r²SCAN run on tetragonal CuNiLaSi2(100) slab (space group I-4m2), 6.1 Å film finished: E_surf = 1.56 J/m²
r²SCAN run on tetragonal ZnCd2SeTe2(100) slab (space group I-4m2), 4.4 Å film finished: calculated E_g (direct) = 2.189 eV
PBEsol run on NiAl2O4 (space group I41/amd), Pd substituting for Al, 1 in 8 finished: N(E) within ~0.4 eV of E_F = 0.412 states/eV per atom, degree of spin polarisation around E_F = -93.94 %, net spin magnetization integrated over the cell = 7 μ_B, highest spin moment of any atom = 1.479 μ_B
r²SCAN run on monoclinic YLa3Te4O4 (space group C2) finished: volume per atom = 23.0 Å³ per atom